{"formula": "potassium copper selenide KCu2Se2", "sg": "I4/mmm", "case": "relaxed using the r2SCAN functional", "xc": "HSE06 + Boltzmann transport with a constant relaxation time", "remark": "the same calculation in r2SCAN missed its lab check on Hall coefficients for a constant mean free path; so anisotropic that a polycrystal's value can lie far from the mean", "295 K ordinary Hall coeff. (low field, B along a, − for electrons, + for holes) [×10⁻¹⁰ m³/C]": -1.38, "ordinary part of the weak-field Hall coefficient at 295 K for H//c (R_H < 0 if electron-like) [×10⁻¹⁰ m³/C]": 2.99, "295 K ordinary Hall coeff. (low field, avg. over directions, − for electrons, + for holes) [×10⁻¹⁰ m³/C]": 0.077}
{"formula": "hexagonal Ni2Si", "case": "relaxed using the r2SCAN functional", "xc": "PBEsol + Boltzmann transport with a constant relaxation time", "remark": "the same calculation in r2SCAN missed its lab check on Hall coefficients for a constant mean free path; the lattice has imaginary phonons at 295 K in one or more functionals", "295 K ordinary Hall coeff. (low field, B along a, − for electrons, + for holes) [×10⁻¹⁰ m³/C]": 0.315, "ordinary part of the weak-field Hall coefficient at 295 K for H//c (R_H < 0 if electron-like) [×10⁻¹⁰ m³/C]": 1.81, "295 K ordinary Hall coeff. (low field, avg. over directions, − for electrons, + for holes) [×10⁻¹⁰ m³/C]": 0.813}
{"formula": "platinum bismuth sulfide Pt3Bi2S2", "sg": "I2_13", "case": "relaxed using the r2SCAN functional", "xc": "HSE06 + Boltzmann transport with a constant relaxation time", "remark": "the same calculation in r2SCAN missed its lab check on Hall coefficients for a constant mean free path", "weak-field ordinary Hall coefficient at 295 K [×10⁻¹⁰ m³/C]": 11.6}
{"formula": "LuPtGe", "sg": "Pnma", "case": "r2SCAN structure, axes b < a < c", "xc": "LAK + Boltzmann transport with a constant mean free path", "remark": "the same calculation in r2SCAN missed its lab check; so anisotropic that a polycrystal's value can lie far from the mean", "295 K ordinary Hall coeff. (low field, B along a, − for electrons, + for holes) [×10⁻¹⁰ m³/C]": 3.28, "ordinary R_H at 295 K (H ∥ b, low-field limit, negative if electron-like) [×10⁻¹⁰ m³/C]": 1.54, "ordinary part of the weak-field Hall coefficient at 295 K for H//c (R_H < 0 if electron-like) [×10⁻¹⁰ m³/C]": 2.25, "295 K ordinary Hall coeff. (low field, avg. over directions, − for electrons, + for holes) [×10⁻¹⁰ m³/C]": 2.36}
{"formula": "YOsB2", "sg": "Pnma", "case": "r2SCAN structure, axes b < a < c", "xc": "PBEsol + Boltzmann transport with a constant relaxation time", "remark": "the same calculation in r2SCAN missed its lab check on Hall coefficients for a constant mean free path; a component's sign depends on the scattering that is assumed", "295 K ordinary Hall coeff. (low field, B along a, − for electrons, + for holes) [×10⁻¹⁰ m³/C]": -11.6, "ordinary R_H at 295 K (H ∥ b, low-field limit, negative if electron-like) [×10⁻¹⁰ m³/C]": -6.28, "ordinary part of the weak-field Hall coefficient at 295 K for H//c (R_H < 0 if electron-like) [×10⁻¹⁰ m³/C]": -5.85, "295 K ordinary Hall coeff. (low field, avg. over directions, − for electrons, + for holes) [×10⁻¹⁰ m³/C]": -7.89}
{"formula": "Fe2P-type Pt2Ge", "sg": "P-62m", "case": "r2SCAN structure", "xc": "r²SCAN with spin–orbit coupling + Boltzmann transport with a constant relaxation time", "remark": "the same calculation in r2SCAN missed its lab check on Hall coefficients for a constant mean free path; the mean Hall coefficient's sign depends on the scattering that is assumed", "295 K ordinary Hall coeff. (low field, B along a, − for electrons, + for holes) [×10⁻¹⁰ m³/C]": 3.02, "ordinary part of the weak-field Hall coefficient at 295 K for H//c (R_H < 0 if electron-like) [×10⁻¹⁰ m³/C]": -9.08, "295 K ordinary Hall coeff. (low field, avg. over directions, − for electrons, + for holes) [×10⁻¹⁰ m³/C]": -1.02}
{"formula": "covellite CuS", "case": "relaxed using the r2SCAN functional", "xc": "PBEsol + Boltzmann transport with a constant relaxation time", "remark": "the same calculation in r2SCAN missed its lab check on Hall coefficients for a constant mean free path; so anisotropic that a polycrystal's value can lie far from the mean", "295 K ordinary Hall coeff. (low field, B along a, − for electrons, + for holes) [×10⁻¹⁰ m³/C]": 3.36, "ordinary part of the weak-field Hall coefficient at 295 K for H//c (R_H < 0 if electron-like) [×10⁻¹⁰ m³/C]": 6.58, "295 K ordinary Hall coeff. (low field, avg. over directions, − for electrons, + for holes) [×10⁻¹⁰ m³/C]": 4.43}
{"formula": "zirconium germanide ZrGe2", "sg": "Cmcm", "case": "r²SCAN geometry, c < a < b setting", "xc": "PBEsol + Boltzmann transport with a constant mean free path", "remark": "the same calculation in r2SCAN missed its lab check; so anisotropic that a polycrystal's value can lie far from the mean", "295 K ordinary Hall coeff. (low field, B along a, − for electrons, + for holes) [×10⁻¹⁰ m³/C]": -27.8, "ordinary R_H at 295 K (H ∥ b, low-field limit, negative if electron-like) [×10⁻¹⁰ m³/C]": -4.28, "ordinary part of the weak-field Hall coefficient at 295 K for H//c (R_H < 0 if electron-like) [×10⁻¹⁰ m³/C]": -29.2, "295 K ordinary Hall coeff. (low field, avg. over directions, − for electrons, + for holes) [×10⁻¹⁰ m³/C]": -20.4}